Simulation summary

triclinic C₁₁H₁₇ClO₃Pd (P1̄, triclinic)
functional: r2SCAN with spin–orbit coupling
r2SCAN gap with the coupling: 2.32 eV

monoclinic Ni₄Cu₂Si₇ (C2/m, monoclinic)
functional: r²SCAN
mean Bader charge (Ni): -0.95 e
mean Bader charge (Cu): 0.07 e
mean Bader charge (Si): 0.52 e

Rb2TbYS4 (P2/m)
functional: r2SCAN+rVV10
hole mass (along b): 0.64 m_e
hole mass (along a): 0.65 m_e
hole mass (normal to the ab plane): 4.3 m_e

rhombohedral Ag₃TeS₃I (R3m, rhombohedral)
functional: r2SCAN+rVV10
mean Bader basin volume (Ag): 20.7 Å³
mean Bader basin volume (Te): 29.6 Å³
mean Bader basin volume (S): 25.3 Å³
mean Bader basin volume (I): 40.9 Å³

monoclinic La₃Rh₄In₇ (C2/m, monoclinic)
functional: r²SCAN
electrons per atom (filled shells, In 5s): 1.1
band centre from the Fermi level (filled shells, In 5s): -5.75 eV
electrons per atom (filled shells, In 5p): 1.9
band centre from the Fermi level (filled shells, In 5p): -2.74 eV

monoclinic Ca₅Ni₄ (C2/m, monoclinic)
functional: r²SCAN
reflectance (450 nm): 52 %
reflectance (550 nm): 50 %
reflectance (633 nm): 52 %
reflectance (650 nm): 52 %

tetragonal YHfPd₂ (P4/mmm, tetragonal)
functional: r²SCAN
formation energy: -0.8 eV per atom

monoclinic CuCrW₂O₈ (C2/c, monoclinic)
functional: r2SCAN+U
electron density of states mass: 5.4 m_e
effective density of conduction states at 300 K: 3.2e+20 per cm³
distance to the next conduction band of its spin: 0.10 eV
hole mass: 5.6 m_e
hole density of states mass: 8.3 m_e
effective density of valence states at 300 K: 6e+20 per cm³

trigonal CsNaNbCl₆ (P3̄1c, trigonal)
functional: r2SCAN+rVV10
volume: 33 Å³ per atom

olivine-type CaYbInS₄
functional: r2SCAN+rVV10
energy above hull: 46 meV/atom
cohesive energy: 4.48 eV/atom
density: 4.27 g/cm³
formation energy with spin-orbit coupling: -1.720 eV/atom

monoclinic MnAs₄S₇ (C2/m, monoclinic)
functional: r2SCAN+rVV10
net magnetic moment: 0.0 μB per atom

monoclinic HfCo₃Si₂ (C2/m, monoclinic)
functional: r²SCAN
states at the Fermi level per eV per atom of its element (Hf 5d): 0.37
states at the Fermi level per eV per atom of its element (Co 3d): 0.56
states at the Fermi level per eV per atom of its element (Si 3p): 0.12

monoclinic KCuMnCl₆ (C2, monoclinic)
functional: r2SCAN+U+rVV10
electron density of states mass: 5.8 m_e
effective density of conduction states at 300 K: 3.5e+20 per cm³
distance to the next conduction band of its spin: 4.80 eV
distance to the conduction bottom of the other spin: 0.34 eV
hole mass: 14 m_e
hole density of states mass: 9.9 m_e

Mg3PtAl3Ge2 (P-62m)
functional: r²SCAN
resistivity times mean free path along worst axis: 28.2 ×10⁻¹⁶ Ω m²

Sr2EuRuO6 (P21/c)
functional: HSE
calculated least direct gap: 2.52 eV

hexagonal TiNi₄Rh (P6/mmm, hexagonal)
functional: r²SCAN
quadrupole coupling size (Ni): 4.01 MHz
highest NQR line (Ni): 2.00 MHz
field gradient Vzz (Rh): 8.13 ×10²¹ V/m²
field gradient's asymmetry (Rh): 0.00